{"formula": "bare GaAs(001)-β2(2×4)", "case": "reaction PH3(g) → PH2* + H* (dissociative adsorption; PH2 goes to the Ga atom and H to the As atom) at a threefold atom at the trench's edge and the dimer atom that it bears (bare Ga and bare As), lateral cell area of 2.55 nm²", "xc": "rev-vdW-DF2//r²SCAN+rVV10", "remark": "r2SCAN+rVV10 missed its lab check on barriers", "energy barrier measured from the adsorbed state [eV]": 1.18, "energy of the transition state above the separated reactants [eV]": 0.52, "ΔE‡_rev [eV]": 1.08}
{"formula": "β-Si3N4(0001) with 6.0 NH2 and 6.0 NH per nm²", "case": "reaction N-H* + SiMe3(NMe2) → N-SiMe3* + HNMe2 (first ligand exchange), 1.50 nm² cell", "xc": "ωB97M-V//r²SCAN+rVV10", "remark": "r2SCAN+rVV10 missed its lab check on barriers", "energy barrier measured from the adsorbed state [eV]": 1.65, "energy of the transition state above the separated reactants [eV]": 1.10, "energy barrier of the reverse surface reaction, from adsorbed products [eV]": 1.85, "overall reaction barrier, maximum energy rise from any state to a subsequent state, including product desorption [eV]": 1.65}
{"formula": "otherwise Cl-covered Si(001)-2×1", "case": "reaction H* + H* → H2(g) (recombinative desorption) at the two atoms of one dimer (Si-H and Ge-H), 2.36 nm² cell", "xc": "RPBE//r²SCAN+rVV10", "remark": "r2SCAN+rVV10 missed its lab check on barriers; a higher saddle may lie on the way; other bonds change too; the surface rearranged as it relaxed", "barrier height [eV]": 2.06, "energy barrier of the reverse surface reaction, from adsorbed products [eV]": 0.64}
{"formula": "AlN(10-10), with one F on each top Al and one H on each top N", "case": "etch step *NH + HBr(g) → Br (on 1 Al) + *NH-H (HBr splitting its H-Br bond), 0.93 nm² cell", "xc": "HSE06-D3(BJ)//r²SCAN+rVV10", "remark": "not checked against measurements", "activation energy Ea with respect to the adsorbed reactant state [eV]": 2.27, "ΔETS vs. isolated reactants [eV]": 1.81, "backward activation energy Ea,b [eV]": 0.25, "ΔE‡_overall (maximum of Ej − Ei with state j after state i) [eV]": 2.27}
{"formula": "bare TiN(100)", "case": "reaction Mo(MeCp)(CO)2(NO) → O* + C8H7MoNO2* (Mo(MeCp)(CO)2(NO) = dicarbonyl(methylcyclopentadienyl)(nitrosyl)molybdenum), 1.16 nm² cell", "xc": "r²SCAN+rVV10", "remark": "this method missed its lab check on barriers", "reaction barrier from the adsorbed state [eV]": 0.44, "saddle-point energy relative to the isolated reactants [eV]": -2.51}
{"formula": "amorphous TiO₂ film surface with an areal OH density of 4.1/nm²", "case": "reaction Ru(chd)(CO)3 → Ru(chd)(CO)2* + CO (Ru(chd)(CO)3 = tricarbonyl(1,3-cyclohexadiene)ruthenium), slab cell with a surface area of 1.46 nm²", "xc": "HSE06-D3(BJ)//r²SCAN+rVV10", "remark": "r2SCAN+rVV10 missed its lab check on barriers; a lower path may exist; one patch of a glass that a learned potential made", "reaction barrier from the adsorbed state [eV]": 1.85, "saddle-point energy relative to the isolated reactants [eV]": 0.73}
{"formula": "(2×1)-reconstructed Si(100) carrying one F on every dimer atom", "case": "etch step (*Si)2(*SiF)Si• + CF4(g) → (*Si)2(*SiF)SiF + CF3(g) (the dangling bond taking F from CF4), A = 1.18 nm² per surface cell", "xc": "RPBE//r²SCAN+rVV10", "remark": "r2SCAN+rVV10 missed its lab check on barriers; its electronic state is in doubt; semilocal DFT tends to lower or remove radicals' barriers", "energy barrier from the adsorbed state [eV]": 0.99, "ΔETS (relative to the separated reactants) [eV]": 1.19, "transition-state energy relative to the adsorbed products [eV]": 1.14, "overall activation energy with desorption included, taken as the largest climb from any state to a later one [eV]": 1.19}
{"formula": "clean C54-TiSi₂(001) surface", "case": "reaction pyridine → C5H4N* + H* (by C-H scission), slab cell with a surface area of 1.57 nm²", "xc": "RPBE//r²SCAN+rVV10", "remark": "r2SCAN+rVV10 missed its lab check on barriers; other bonds change too; the slab has a lower form", "reaction barrier from the adsorbed state [eV]": 0.24, "saddle-point energy relative to the isolated reactants [eV]": 0.10}
{"formula": "α-cristobalite SiO₂(101) with a single-silanol density of 4.9 nm⁻²", "case": "reaction O-GaMe2* + H → O-GaMe(CH2)* + H2 (hydrogen abstraction by a radical; following O-H* + GaMe3 → O-GaMe2* + CH4; the grafted Ga is bonded to one O and one OH of the surface), lateral cell size 1.63 nm²", "xc": "HSE06-D3(BJ)//r²SCAN+rVV10", "remark": "not checked against measurements", "reaction barrier with respect to the adsorbed initial state [eV]": 0.35, "ΔETS (vs. separated reactants) [eV]": 0.35, "reverse barrier (from an intermediate) [eV]": 0.41, "effective barrier with desorption included (largest climb from any state to a later one along the reaction path) [eV]": 0.35}
{"formula": "hydroxylated rutile SnO₂(110) with 4.7 terminal OH and 4.7 bridging OH per nm²", "case": "reaction O-GaMe2* + H2O → O-GaMe(OH)* + CH4 (co-reactant's ligand exchange; following O-H* + GaMe3 → O-GaMe2* + CH4; the grafted Ga is bonded to one O and one OH of the surface), lateral cell area of 1.29 nm²", "xc": "r²SCAN+rVV10", "remark": "this method missed its lab check on barriers; sensitive to the slab's thickness", "energy barrier measured from the adsorbed state [eV]": 1.28, "energy of the transition state above the separated reactants [eV]": 0.46, "reverse barrier height with respect to an intermediate [eV]": 2.07}
{"formula": "organosilicate glass (SiCOH) with CH2 as a quarter of its bridges (modelled as Si32C16O48H32)", "case": "reaction Si-O + H2O → Si-OH + H-O of one molecule with one Si-O bond, at the bond with the lowest transition state found", "xc": "r²SCAN+rVV10", "remark": "barely checked against measurements; the glass is a bond-switching model; probably about 0.2 eV too low, to judge by coupled cluster on molecules", "reaction barrier measured from the molecule's most stable state beside the bond [eV]": 1.27}
{"formula": "Ge(100)-2×1:H, with a single H on every dimer atom", "case": "reaction PH3 → PH2* + H*, slab cell with a surface area of 1.28 nm²", "xc": "optB88-vdW//r²SCAN+rVV10", "remark": "r2SCAN+rVV10 missed its lab check on barriers", "reaction barrier from the adsorbed state [eV]": 1.21, "saddle-point energy relative to the isolated reactants [eV]": 0.94}
{"formula": "α-AlF₃(011̄2) at the hexacoordinated surface site", "case": "ligand transfer F* + SiCl4 → Cl* + SiFCl3, which hands Cl to a top Al atom (originally bonded to 6 F; already with 1 Cl in place of as many F), A = 1.92 nm² per surface cell", "xc": "rev-vdW-DF2//r²SCAN+rVV10", "remark": "r2SCAN+rVV10 missed its lab check on barriers", "energy barrier from the adsorbed state [eV]": 1.75, "ΔETS (relative to the separated reactants) [eV]": 1.27, "transition-state energy relative to the adsorbed products [eV]": 0.82}
{"formula": "clean Co(0001) surface", "case": "reaction aniline → NHPh* + H* (by N-H scission), slab cell with a surface area of 0.84 nm²", "xc": "RPBE//r²SCAN+rVV10", "remark": "r2SCAN+rVV10 missed its lab check on barriers", "reaction barrier from the adsorbed state [eV]": 0.83, "saddle-point energy relative to the isolated reactants [eV]": 1.07}
{"formula": "amorphous Al₂O₃ film surface with an areal OH density of 7.2/nm²", "case": "reaction [C5H7O2]* + Mo(PhEt)2 → [C5H7O2]Mo(PhEt)* + PhEt (Mo(PhEt)2 = bis(ethylbenzene)molybdenum) at a full inhibitor layer of acetylacetone (enol) (bound by Hacac + OH* → C5H7O2* + H2O; 3.6 per nm²), less one molecule per cell,, slab cell with a surface area of 1.11 nm²", "xc": "optB88-vdW//r²SCAN+rVV10", "remark": "not checked against measurements; a lower path may exist; crowded by its periodic images; from a constrained structure, not a true saddle; one patch of a glass that a learned potential made; the slab has a lower form", "reaction barrier from the adsorbed state [eV]": 2.85}
{"formula": "ZrSiO₄ in non-crystalline form", "case": "reaction Zr-O + H2O → Zr-OH + H-O of one molecule with one Zr-O bond, one representative site: d(Zr–O) = 1.99 Å, ∠Zr–O–Si = 160°, attacked Zr neighbors 8 O, leaving O neighbors 1 Si + 1 Zr", "xc": "PBE0-D3(BJ) on r²SCAN+rVV10 geometries", "remark": "barely checked against measurements; a learned potential made the glass; other bonds change too; probably about 0.2 eV too low, to judge by coupled cluster on molecules; the search is unsure in glasses with a metal; includes the molecule's move from another atom, where it may react more easily; the attacked bond doesn't fully break; a higher saddle may lie on the way", "reaction barrier measured from the molecule's most stable state beside the bond [eV]": 2.53}
{"formula": "clean GaN(0001)-2×2 with Ga adatoms", "case": "reaction SiH4(g) → SiH3* + H* (dissociative adsorption; SiH3 goes to the Ga adatom and H to the Ga rest atom) at an adatom and the nearest rest atom (bare Ga and bare Ga), 1.05 nm² cell", "xc": "HSE06-D3(BJ)//r²SCAN+rVV10", "remark": "r2SCAN+rVV10 missed its lab check on barriers; other bonds change too", "energy barrier measured from the adsorbed state [eV]": 0.31, "energy of the transition state above the separated reactants [eV]": -0.35, "overall barrier height, largest energy difference between any state and a later, higher one [eV]": 0.31}
{"formula": "bare (1̄11) surface of monoclinic HfO₂", "case": "ligand transfer O* + CF4 → O-CF3* + F*, which hands F to a top Hf atom (originally bonded to 6 O), A = 1.31 nm² per surface cell", "xc": "rev-vdW-DF2//r²SCAN+rVV10", "remark": "not checked against measurements", "energy barrier from the adsorbed state [eV]": 1.84, "ΔETS (relative to the separated reactants) [eV]": 1.58, "activation barrier in the reverse direction [eV]": 3.47, "maximum energy climb along the reaction path, from any state to a later one [eV]": 1.84}
{"formula": "bare bixbyite In2O3(111)", "case": "ligand transfer O* + TiF4 → O-TiF3* + F*, which hands F to a top In atom (originally bonded to 5 O), 1.78 nm² cell", "xc": "ωB97M-V//r²SCAN+rVV10", "remark": "not checked against measurements; a higher saddle may lie on the way; the ligand ends on another atom", "energy barrier from the adsorbed state [eV]": 0.49, "ΔETS (relative to the separated reactants) [eV]": -1.45, "activation barrier in the reverse direction [eV]": 0.12}
{"formula": "bare Mo(110)", "case": "reaction WF4* → WF3* + F* (further dissociation; following WF6 → WF5* + F* and then WF5* → WF4* + F*; the grafted W is bonded to four Mo of the surface), 1.12 nm² cell", "xc": "RPBE//r²SCAN+rVV10", "remark": "not checked against measurements", "barrier height [eV]": 0.73, "ΔE‡_rev [eV]": 0.38}
{"formula": "disordered RuO₂/Ru(0001) with 3.8 OH nm⁻², a stand-in for ruthenium's native oxide", "case": "reaction BuPO3H2 → O2P(OH)Bu* + H* (by O-H scission; BuPO3H2 = butylphosphonic acid), slab cell with a surface area of 1.57 nm²", "xc": "r²SCAN+rVV10", "remark": "this method missed its lab check on barriers; a lower path may exist; a lower, reacted state exists; a structure isn't fully relaxed; one patch of a glass that a learned potential made", "reaction barrier from the adsorbed state [eV]": 0.31}
{"formula": "clean 2×1-reconstructed Si(001) surface with one As impurity just beneath the reaction site", "case": "reaction PH3(g) → PH2* + H* (dissociative adsorption) at the two atoms of one dimer (bare Si and bare Si), lateral cell area of 2.36 nm²", "xc": "RPBE//r²SCAN+rVV10", "remark": "r2SCAN+rVV10 missed its lab check on barriers", "energy barrier measured from the adsorbed state [eV]": 0.73, "energy of the transition state above the separated reactants [eV]": 0.08}
{"formula": "amorphous InGaZnO4 with 6.9 OH per nm²", "case": "etch step *Zn + *OH + HBr(g) → *Zn-Br + H2O(g) (HBr turning OH into H2O, with its Br going to Zn), 1.16 nm² cell", "xc": "r²SCAN+rVV10", "remark": "not checked against measurements; no saddle was found; one patch of a glass that a learned potential made; the surface is metastable, as it has a lower form", "activation barrier relative to the initial state [eV]": 0.00, "overall activation energy with desorption included, taken as the largest climb from any state to a later one [eV]": 0.29}
{"formula": "La₂Si₂O₇ in non-crystalline form", "case": "reaction Si-O + H2O → Si-OH + H-O of one molecule with one Si-O bond, at the bond site of the lowest-energy saddle point identified", "xc": "PBE0-D3(BJ) on r²SCAN+rVV10 geometries", "remark": "barely checked against measurements; a learned potential made the glass; probably about 0.2 eV too low, to judge by coupled cluster on molecules; the search is unsure in glasses with a metal; the attacked bond doesn't fully break; includes the molecule's move from another atom, where it may react more easily", "reaction barrier measured from the molecule's most stable state beside the bond [eV]": 0.55}